DFT results

DFT-PBEsol predicts that CoPtCu5 (space group R3m) (+2.4% biaxial strain in the (0001) plane) has an atomic volume of 12.3 Å^3/atom.
DFT-r2SCAN predicts that NiCdF6 (space group R-3, #148) (ε_[0001] = -1%, uniaxial) has an atomic volume of 12.2 Å^3/atom.